Computed values

Co(CH₂CHCH₂)* + H* → Co* + CH₃CHCH₂* over the Al/Co-terminated CoAl (110) surface
functional: RPBE//rev-vdW-DF2
remark: this method puts whole depositions too far uphill; the program warned about an electronic state; may include the slab's own magnetism
reaction energy (each species adsorbed separately): 0.32 eV

the reaction HI* → H* + I* on Si-terminated Mo3Si(110)
functional: r2SCAN+rVV10//rev-vdW-DF2
remark: not checked against measurements
reaction energy (each species adsorbed separately): -1.04 eV

reaction CO* → C* + O* on Si-terminated CoSi2(111) precovered with 16.1 Si per nm², lateral cell area: 1.12 nm²
functional: RPBE//rev-vdW-DF2
remark: not checked against measurements; the surface itself rearranges
reaction energy (each species adsorbed separately): 0.51 eV

GaSb(110) clean surface, reaction In (adatom) + Ga (top layer) → In (top layer) + Ga (adatom) (an adatom's exchange into the top layer), lateral cell area of 1.58 nm²
functional: HSE06-D3(BJ)//r2SCAN+rVV10
remark: not checked against measurements
reaction energy: 0.30 eV